1. tetragonal lithia in P42/mnm: HISS theoretical band gap 5.97 eV; vs measured: Li2O (Fm-3m): band gap = 8.0 eV (single crystal)
2. trigonal ordered Mg0.25Cd0.75S0.75Se0.25 (11-20) in P3m1, 8.3 Å film: HSE06 hybrid DFT theoretical band gap 2.90 eV
3. orthorhombic O4 Ti1 V1 (001) in Pmma, 9.4 Å film: HSE06 hybrid DFT (remark: doubtful) theoretical band gap 0.52 eV
4. Ag3Cu in P4/nmm, (100) surface, 4.3 Å film: HSE06 hybrid DFT theoretical band gap 0.00 eV